Simulation summary

Calculations on P4/mbm Hf3Si2(110) on Fm-3m TiN(100) with r2SCAN+rVV10 yield an ideal work of separation of 3.09 J/m², a minimum interfacial distance of 2.10 angstrom and a Φ(Hf<sub>3</sub>Si<sub>2</sub>) − Φ(TiN) of 1.36 eV.
Calculations on R-3m NaScO2(0001) on R-3m YOF(0001) with r2SCAN+rVV10 with HSE06 band edges yield a valence band lineup (NaScO<sub>2</sub> measured from YOF) of 3.86 eV and a conduction band lineup (NaScO<sub>2</sub> measured from YOF) of 2.99 eV.
Calculations on Fm-3m Al(100) on I41/amd ScVO4(101) with r2SCAN+rVV10 (remark: this method failed a lab check: work of separation) yield an ideal work of separation of 0.949 J/m².
Calculations on In0.4375Ga0.5625P/GaAs0.75P0.25 on GaAs(001) with HSE06 + SOC yield a conduction band lineup (GaAs<sub>0.75</sub>P<sub>0.25</sub> measured from In<sub>0.4375</sub>Ga<sub>0.5625</sub>P) of -0.0585 eV, a valence band lineup (In<sub>0.4375</sub>Ga<sub>0.5625</sub>P measured from GaAs<sub>0.75</sub>P<sub>0.25</sub>) of -0.390 eV, a calculated band gap of In<sub>0.4375</sub>Ga<sub>0.5625</sub>P of 1.95 eV and a calculated band gap of GaAs<sub>0.75</sub>P<sub>0.25</sub> of 1.51 eV.
With r2SCAN+rVV10, we obtain for NbPd<sub>3</sub> (001) (I4/mmm)/TiSi (110) (Pnma), coincidence cell 3 an ideal work of separation of 3.52 J/m², a minimum interfacial distance of 2.30 angstrom and a Φ(NbPd<sub>3</sub>) − Φ(TiSi) of 0.657 eV.
Calculations on I4/mcm TiSb2(101) on P21/c Bi2O3(010) with r2SCAN+rVV10 (remark: this method failed a lab check: work of separation) yield an ideal work of separation of 1.12 J/m².
With r2SCAN+rVV10, we obtain for Mg (10-10) (P6<sub>3</sub>/mmc)/Ba<sub>4</sub>Ta<sub>2</sub>O<sub>9</sub> (10-10) (P6<sub>3</sub>/m), coincidence cell 4 (remark: this method failed a lab check: work of separation) an ideal work of separation of 0.568 J/m².
Calculations on the interface of K<sub>0.5</sub>Ag<sub>0.5</sub>NbO<sub>3</sub> with SrTiO<sub>3</sub>, coherently strained to (001)-oriented KTa<sub>0.5</sub>Sb<sub>0.5</sub>O<sub>3</sub> with a dielectric-dependent hybrid + SOC (remark: this method failed a lab check: barrier for electrons) yield a conduction band lineup (SrTiO<sub>3</sub> measured from K<sub>0.5</sub>Ag<sub>0.5</sub>NbO<sub>3</sub>) of 0.551 eV.
Calculations on Ca<sub>2</sub>AsI (10-14) (R-3m)/InSb (110) (F-43m) with r2SCAN+rVV10 yield an ideal work of separation of 0.550 J/m², a minimum interfacial distance of 2.73 angstrom and a potential step due to the interface dipole of -0.948 eV.
With r2SCAN+rVV10 with HSE06 band edges, we obtain for Fm-3m Ag(100) on I4/mmm Ba2PbO4(001) (remark: this method failed a lab check: a barrier's change between two metals on one substrate) a barrier height Φ<sub>Bn</sub> of 0.0178 eV and a barrier height Φ<sub>Bp</sub> of 2.39 eV.
Calculations on Ti3Sr on amorphous ZrO2 with r2SCAN (remark: a learned potential made the glass; this method failed a lab check: effective work function on HfO₂) yield a WF_eff of 3.48 eV.
With r2SCAN+rVV10, we obtain for GeO<sub>2</sub> (100) (P4<sub>2</sub>/mnm)/CdTe (110) (F-43m) an ideal work of separation of 0.328 J/m², a minimum interfacial distance of 2.47 angstrom and a potential step due to the interface dipole of 0.527 eV.
With r2SCAN, we obtain for Co<sub>3</sub>Si in No. 225 a magnetic moment per atom of 1.1 μB per atom.
Calculations on the Tm (0001) (P6<sub>3</sub>/mmc)/Pr<sub>2</sub>O<sub>3</sub> (0001) (P-3m1) interface, coincidence cell 2 with r2SCAN+rVV10 with HSE06 band edges (remark: this method failed a lab check: a barrier's change between two metals on one substrate; 4f levels left out) yield a barrier height Φ<sub>Bn</sub> of 0.728 eV and a barrier height Φ<sub>Bp</sub> of 4.47 eV.
Calculations on V<sub>2</sub>O<sub>5</sub> (001) (P2<sub>1</sub>/m)/Ag<sub>3</sub>PS<sub>4</sub> (110) (Pmn2<sub>1</sub>) with r2SCAN+rVV10 with HSE06 band edges yield a valence band lineup (V<sub>2</sub>O<sub>5</sub> measured from Ag<sub>3</sub>PS<sub>4</sub>) of -2.23 eV and a conduction band lineup (V<sub>2</sub>O<sub>5</sub> measured from Ag<sub>3</sub>PS<sub>4</sub>) of -1.69 eV.
With HSE06 + SOC, we obtain for In0.5625Ga0.4375As/In0.5Al0.5As on InP(001) a conduction band lineup (In<sub>0.5</sub>Al<sub>0.5</sub>As measured from In<sub>0.5625</sub>Ga<sub>0.4375</sub>As) of 0.534 eV, a valence band lineup (In<sub>0.5625</sub>Ga<sub>0.4375</sub>As measured from In<sub>0.5</sub>Al<sub>0.5</sub>As) of 0.294 eV, a calculated band gap of In<sub>0.5625</sub>Ga<sub>0.4375</sub>As of 0.601 eV and a calculated band gap of In<sub>0.5</sub>Al<sub>0.5</sub>As of 1.43 eV.
Calculations on Zr (0001) deposited on BaO-terminated cubic perovskite-structured BaZrO<sub>3</sub> (001) with r2SCAN+rVV10 yield an equilibrium interfacial distance d<sub>0</sub> of 2.55 angstrom.
With HSE06 + SOC, we obtain for In0.5625Al0.4375As0.9375Sb0.0625/Hg0.125Zn0.875S0.375Te0.625 on InAs0.3125P0.6875(110) a valence band lineup (In<sub>0.5625</sub>Al<sub>0.4375</sub>As<sub>0.9375</sub>Sb<sub>0.0625</sub> measured from Hg<sub>0.125</sub>Zn<sub>0.875</sub>S<sub>0.375</sub>Te<sub>0.625</sub>) of 0.166 eV, a calculated band gap of In<sub>0.5625</sub>Al<sub>0.4375</sub>As<sub>0.9375</sub>Sb<sub>0.0625</sub> of 1.11 eV and a calculated band gap of Hg<sub>0.125</sub>Zn<sub>0.875</sub>S<sub>0.375</sub>Te<sub>0.625</sub> of 1.48 eV.
With r2SCAN+rVV10, we obtain for Au (110) (Fm-3m)/CdSnP<sub>2</sub> (110) (I-42d) (remark: this method failed a lab check: work of separation) an ideal work of separation of 1.66 J/m².
With r2SCAN+rVV10, we obtain for Fd-3m MgSc2S4(110) on F-43m InP(110) an ideal work of separation of 0.676 J/m², a minimum interfacial distance of 2.53 angstrom and a potential step due to the interface dipole of 0.0411 eV.
Calculations on the (0001) Mn5Si3-type Y<sub>5</sub>Si<sub>3</sub> surface with r2SCAN yield a surface energy γ of 1.2 J/m².
Calculations on tetragonal K₂PtCl₄ (100) grown on rhombohedral Bi₂Se₃ (0001) with r2SCAN+rVV10 with HSE06 band edges yield a valence band lineup (K<sub>2</sub>PtCl<sub>4</sub> measured from Bi<sub>2</sub>Se<sub>3</sub>) of 0.284 eV and a conduction band lineup (K<sub>2</sub>PtCl<sub>4</sub> measured from Bi<sub>2</sub>Se<sub>3</sub>) of 3.13 eV.
With HSE06 with r2SCAN's spin-orbit shift, we obtain for the 2D heterostructure MoTe<sub>2</sub>/Mo<sub>0.25</sub>W<sub>0.75</sub>Te<sub>2</sub> a calculated band gap of Mo<sub>0.25</sub>W<sub>0.75</sub>Te<sub>2</sub> of 1.22 eV and a calculated band gap of MoTe<sub>2</sub> of 1.37 eV.
Calculations on Ti (0001) (P6<sub>3</sub>/mmc)/Au (111) (Fm-3m), coincidence cell 2 with r2SCAN+rVV10 yield an ideal work of separation of 4.29 J/m², a minimum interfacial distance of 2.71 angstrom and a Φ(Ti) − Φ(Au) of -0.531 eV.